DFT results

Task: estimate the rev-vdW-DF2 result for the reaction IrF6(g) + 3 H2O(g) → Ir(s) + 3/2 O2(g) + 6 HF(g) (remark: this method missed its lab check, putting depositions too far uphill).
Answer: electronic energy change of the reaction, ΔE 1.29 eV, reaction free energy at 200 °C with each gas at 1 bar -1.23 eV, reaction free energy at 300 °C with each gas at 1 bar -1.71 eV and reaction free energy at 400 °C with each gas at 1 bar -2.20 eV

Task: estimate the optB88-vdW//rev-vdW-DF2 result for the reaction RuOF4(g) + 1/2 chd(g) → Ru(s) + 1/3 C6H6(g) + CF2O(g) + 2 HF(g) (chd: 1,3-cyclohexadiene) (remark: this method missed its lab check, putting depositions too far uphill).
Answer: electronic energy change of the reaction, ΔE -2.84 eV, reaction free energy at 200 °C with each gas at 1 bar -4.09 eV, reaction free energy at 300 °C with each gas at 1 bar -4.33 eV and reaction free energy at 400 °C with each gas at 1 bar -4.58 eV

Q: What does r2SCAN+rVV10//rev-vdW-DF2 give for the reaction 1/2 [RhCl(PF3)2]2(g) + 1/4 Si2H6(g) → Rh(s) + 2 PF3(g) + 1/2 SiCl2(g) + 3/4 H2(g) (remark: this method missed its lab check, putting depositions too far uphill)?
A: The electronic energy change of the reaction, ΔE is 1.64 eV, the reaction free energy at 200 °C with each gas at 1 bar is -0.37 eV, the reaction free energy at 300 °C with each gas at 1 bar is -0.75 eV and the reaction free energy at 400 °C with each gas at 1 bar is -1.12 eV.

Task: estimate the r2SCAN+rVV10//rev-vdW-DF2 result for the reaction Mo(CH2CHCH2)Cp(CO)2(g) + 4 N2H4(g) → Mo(s) + 8 HCN(g) + 2 CO(g) + 9 H2(g) (remark: this method missed its lab check, putting depositions too far uphill).
Answer: electronic energy change of the reaction, ΔE 12.52 eV, reaction free energy at 200 °C with each gas at 1 bar 0.50 eV, reaction free energy at 300 °C with each gas at 1 bar -1.47 eV and reaction free energy at 400 °C with each gas at 1 bar -3.46 eV

Q: What does RPBE//rev-vdW-DF2 give for the reaction Ni(CH2CHCH2)Cp(g) + Si2H6(g) → NiSi2(s) + 4 C2H2(g) + 4 H2(g) (remark: this method missed its lab check, putting depositions too far uphill)?
A: The electronic energy change of the reaction, ΔE is 6.44 eV, the reaction free energy at 200 °C with each gas at 1 bar is 1.95 eV, the reaction free energy at 300 °C with each gas at 1 bar is 1.14 eV and the reaction free energy at 400 °C with each gas at 1 bar is 0.32 eV.